Within GGA-PBEsol, Sr2IrSnO6 [P4/mmm] is found to have a density of states within about 0.2 eV of the Fermi level of 0.397 states/eV per atom and a largest spin moment on one atom of 0.329 μB. Y2AuAlTe5 [P3m1, #156] (+2.4% isotropic strain within the (10-10) plane) was studied in rev-vdW-DF2, where its density of states within about 0.2 eV of the Fermi level equals 0.238 states/eV per atom, its energy relative to the unstrained cell equals 4.847 meV/atom and its mean in-plane stress, positive in tension equals 1.076 GPa. Within revPBE, SnCdTe2 [P-6m2, #187] (external pressure of 2 GPa) is found to have a density of states within about 0.2 eV of the Fermi level of 0.330 states/eV per atom. Within LDA, ordered MoGe0.5Si1.5 [Amm2, #38] is found to have a density of states within about 0.2 eV of the Fermi level of 0.098 states/eV per atom.